Within RPBE//rev-vdW-DF2, MoO2(acac)2 adsorbed on Mo(111) (acac: acetylacetonate) (remark: the same calculation in rev-vdW-DF2 missed its lab check on binding energies; some starts fell apart, so it may be short-lived) is found to have an adsorption Gibbs free energy ΔG_ads(T, p) at T = 400 °C and p = 10 Pa, harmonic approximation of -1.00 eV.
SiBr₂I₂/Mo₅Si₃(110) (Si-terminated) was studied in optB88-vdW//rev-vdW-DF2 (remark: the same calculation in rev-vdW-DF2 missed its lab check on binding energies), where its adsorption Gibbs free energy ΔG_ads(T, p) at T = 200 °C and p = 10 Pa, harmonic approximation equals -1.04 eV, its adsorption Gibbs free energy ΔG_ads(T, p) at T = 300 °C and p = 10 Pa, harmonic approximation equals -0.76 eV and its adsorption Gibbs free energy ΔG_ads(T, p) at T = 400 °C and p = 10 Pa, harmonic approximation equals -0.48 eV.
Within rev-vdW-DF2, Al(CH₃)₃ on η2-CuAl(001) with mixed Al/Cu termination (cell axes ordered b < c < a) (remark: this method missed its lab check on binding energies) is found to have an adsorption Gibbs free energy ΔG_ads(T, p) at T = 200 °C and p = 10 Pa, harmonic approximation of 0.16 eV, an adsorption Gibbs free energy ΔG_ads(T, p) at T = 300 °C and p = 10 Pa, harmonic approximation of 0.45 eV and an adsorption Gibbs free energy ΔG_ads(T, p) at T = 400 °C and p = 10 Pa, harmonic approximation of 0.73 eV.
Within rev-vdW-DF2, HiPr-amd adsorbed on Al/Cu-terminated θ-CuAl2(101) (HiPr-amd: N,N'-diisopropylacetamidine) (remark: this method missed its lab check on binding energies) is found to have an adsorption Gibbs free energy ΔG_ads(T, p) at T = 200 °C and p = 10 Pa, harmonic approximation of 0.07 eV, an adsorption Gibbs free energy ΔG_ads(T, p) at T = 300 °C and p = 10 Pa, harmonic approximation of 0.37 eV and an adsorption Gibbs free energy ΔG_ads(T, p) at T = 400 °C and p = 10 Pa, harmonic approximation of 0.66 eV.
MeCpH/Ir(100) (MeCpH: 1-methylcyclopentadiene) was studied in optB88-vdW//rev-vdW-DF2 (remark: the same calculation in rev-vdW-DF2 missed its lab check on binding energies), where its adsorption Gibbs free energy ΔG_ads(T, p) at T = 200 °C and p = 10 Pa, harmonic approximation equals -1.49 eV, its adsorption Gibbs free energy ΔG_ads(T, p) at T = 300 °C and p = 10 Pa, harmonic approximation equals -1.18 eV and its adsorption Gibbs free energy ΔG_ads(T, p) at T = 400 °C and p = 10 Pa, harmonic approximation equals -0.88 eV.
Within rev-vdW-DF2, CH₃N(CH₃)CH₂CH₂NCH₂/NiAl(100) (Al-terminated) (remark: this method missed its lab check on binding energies) is found to have an adsorption Gibbs free energy ΔG_ads(T, p) at T = 200 °C and p = 10 Pa, harmonic approximation of -1.79 eV, an adsorption Gibbs free energy ΔG_ads(T, p) at T = 300 °C and p = 10 Pa, harmonic approximation of -1.46 eV and an adsorption Gibbs free energy ΔG_ads(T, p) at T = 400 °C and p = 10 Pa, harmonic approximation of -1.13 eV.
Within rev-vdW-DF2, the Al(CH₃)₂Cl/Rh(100) adsorption system (remark: this method missed its lab check on binding energies; some starts fell apart, so it may be short-lived) is found to have an adsorption Gibbs free energy ΔG_ads(T, p) at T = 200 °C and p = 10 Pa, harmonic approximation of -0.86 eV, an adsorption Gibbs free energy ΔG_ads(T, p) at T = 300 °C and p = 10 Pa, harmonic approximation of -0.57 eV and an adsorption Gibbs free energy ΔG_ads(T, p) at T = 400 °C and p = 10 Pa, harmonic approximation of -0.30 eV.
Within r2SCAN+rVV10//rev-vdW-DF2, adsorbed SiF₃N(CH₃)₂ on ZrSi₂(021) (axes c < a < b) with Si termination (remark: the same calculation in rev-vdW-DF2 missed its lab check on binding energies) is found to have an adsorption Gibbs free energy ΔG_ads(T, p) at T = 200 °C and p = 10 Pa, harmonic approximation of 0.73 eV, an adsorption Gibbs free energy ΔG_ads(T, p) at T = 300 °C and p = 10 Pa, harmonic approximation of 0.98 eV and an adsorption Gibbs free energy ΔG_ads(T, p) at T = 400 °C and p = 10 Pa, harmonic approximation of 1.22 eV.
Within r2SCAN+rVV10//rev-vdW-DF2, Al(C2H5)Br2 adsorbed on Al-terminated D023-ZrAl3(110) (remark: the same calculation in rev-vdW-DF2 missed its lab check on binding energies) is found to have an adsorption Gibbs free energy ΔG_ads(T, p) at T = 200 °C and p = 10 Pa, harmonic approximation of -0.82 eV, an adsorption Gibbs free energy ΔG_ads(T, p) at T = 300 °C and p = 10 Pa, harmonic approximation of -0.54 eV and an adsorption Gibbs free energy ΔG_ads(T, p) at T = 400 °C and p = 10 Pa, harmonic approximation of -0.27 eV.
Within optB88-vdW//rev-vdW-DF2, SiBr₃N(CH₃)₂ on the Si/Ti-terminated C54 TiSi₂(131) surface (a < b < c setting) (remark: the same calculation in rev-vdW-DF2 missed its lab check on binding energies; some starts fell apart, so it may be short-lived) is found to have an adsorption Gibbs free energy ΔG_ads(T, p) at T = 200 °C and p = 10 Pa, harmonic approximation of -0.09 eV, an adsorption Gibbs free energy ΔG_ads(T, p) at T = 300 °C and p = 10 Pa, harmonic approximation of 0.19 eV and an adsorption Gibbs free energy ΔG_ads(T, p) at T = 400 °C and p = 10 Pa, harmonic approximation of 0.47 eV.
Within r2SCAN+rVV10//rev-vdW-DF2, SiF₃N(CH₃)₂(ads) on IrSi(011) (b < a < c setting) with outermost Si layer (remark: the same calculation in rev-vdW-DF2 missed its lab check on binding energies) is found to have an adsorption Gibbs free energy ΔG_ads(T, p) at T = 200 °C and p = 10 Pa, harmonic approximation of 0.13 eV.
Within optB88-vdW//rev-vdW-DF2, SiH3CH3 adsorbed on Mo/Si-terminated tetragonal MoSi2(110) (remark: the same calculation in rev-vdW-DF2 missed its lab check on binding energies) is found to have an adsorption Gibbs free energy ΔG_ads(T, p) at T = 200 °C and p = 10 Pa, harmonic approximation of -0.10 eV, an adsorption Gibbs free energy ΔG_ads(T, p) at T = 300 °C and p = 10 Pa, harmonic approximation of 0.14 eV and an adsorption Gibbs free energy ΔG_ads(T, p) at T = 400 °C and p = 10 Pa, harmonic approximation of 0.38 eV.
Within rev-vdW-DF2, BH₂N(C(CH₃)(NCH₃))(CH₃) adsorbed on the Cu(111) surface (remark: this method missed its lab check on binding energies; a lower, chelated state may have been missed) is found to have an adsorption Gibbs free energy ΔG_ads(T, p) at T = 200 °C and p = 10 Pa, harmonic approximation of 0.27 eV.
CH₃OH/Ni₂Al₃(10-11) (Al-terminated) was studied in optB88-vdW//rev-vdW-DF2 (remark: the same calculation in rev-vdW-DF2 missed its lab check on binding energies), where its adsorption Gibbs free energy ΔG_ads(T, p) at T = 200 °C and p = 10 Pa, harmonic approximation equals 0.22 eV, its adsorption Gibbs free energy ΔG_ads(T, p) at T = 300 °C and p = 10 Pa, harmonic approximation equals 0.46 eV and its adsorption Gibbs free energy ΔG_ads(T, p) at T = 400 °C and p = 10 Pa, harmonic approximation equals 0.69 eV.
Within rev-vdW-DF2, Si-terminated HfSi(210) (lattice constants b < c < a) with adsorbed CH₃OH (remark: this method missed its lab check on binding energies) is found to have an adsorption Gibbs free energy ΔG_ads(T, p) at T = 200 °C and p = 10 Pa, harmonic approximation of 0.03 eV, an adsorption Gibbs free energy ΔG_ads(T, p) at T = 300 °C and p = 10 Pa, harmonic approximation of 0.27 eV and an adsorption Gibbs free energy ΔG_ads(T, p) at T = 400 °C and p = 10 Pa, harmonic approximation of 0.50 eV.
Within r2SCAN+rVV10//rev-vdW-DF2, NiI2 adsorbed on Ni/Si-terminated NiSi(010) (axes b < a < c) (remark: the same calculation in rev-vdW-DF2 missed its lab check on binding energies) is found to have an adsorption Gibbs free energy ΔG_ads(T, p) at T = 200 °C and p = 10 Pa, harmonic approximation of -2.95 eV, an adsorption Gibbs free energy ΔG_ads(T, p) at T = 300 °C and p = 10 Pa, harmonic approximation of -2.67 eV and an adsorption Gibbs free energy ΔG_ads(T, p) at T = 400 °C and p = 10 Pa, harmonic approximation of -2.40 eV.